DFT results

| Formula | System | Theory | Remark | Result |
|---|---|---|---|---|
| low-density non-crystalline InGaZnO₄ (mass density 5.53 g/cm³) | O atom (bonded to 1 In, 1 Ga and 1 Zn at 1.84 to 2.06 Å), defect-free, quenched sample 1 | r2SCAN | such values missed their lab check; a learned potential made the glass; the sign means little, as η is near 1 | oxygen-17 quadrupolar coupling C_Q -5.04 MHz; quadrupolar asymmetry 0.92 |
| amorphous SiO2 with 4.1 OH per nm² | reaction [C4H9O3P]H* + MoO2Cl2 → [C4H9O3P]MoO2Cl* + HCl at a full inhibitor layer of butylphosphonic acid (bound by BuPO3H2 + OH* → PC4H10O3* + H2O; 3.4 per nm²), less one molecule per cell,, 1.45 nm² cell | HSE06-D3(BJ)//r²SCAN+rVV10 | not checked against measurements; a chelated product may be lower; one patch of a glass that a learned potential made; the slab has a lower form | adsorbed-product state energy with respect to the isolated reactants -0.78 eV; ΔE_rxn (separated reactants → separated products) -0.30 eV |